Computed values

We ran r²SCAN on an O atom (bonded to 3 In and 1 Zn; 3.81 Å from the defect) at interstitial H (charge +1; as a hydroxyl; nearest metals In at 2.8 Å, Zn at 2.9 Å, In at 3.0 Å, Zn at 3.0 Å and In at 3.1 Å) in underdense amorphous InGaZnO4 of density 5.24 g/cm³ (remark: such values missed their lab check; a learned potential made the glass; includes a lasting rearrangement of the glass) and found that its C_Q (e²qQ/h) of ¹⁷O is -2.71 MHz and its quadrupolar asymmetry is 0.65.
We ran r²SCAN+rVV10 on the band of the rock of CH3 bonded to C (mixed with the rock of CH2 bonded to C and N; the 3rd highest in wavenumber of 3 such; one mode per cell) at the reacting site after the step O-H* + Hf(NEtMe)4 → O-Hf(NEtMe)3* + HNEtMe on low-cristobalite SiO2(101) (single-silanol coverage: 4.9 nm⁻²) (in-plane cell area of 1.6 nm²) (remark: not checked against measurements; the product may have lower forms) and found that its IR band intensity per simulation cell (electric field along the surface normal) is 1.6 km/mol.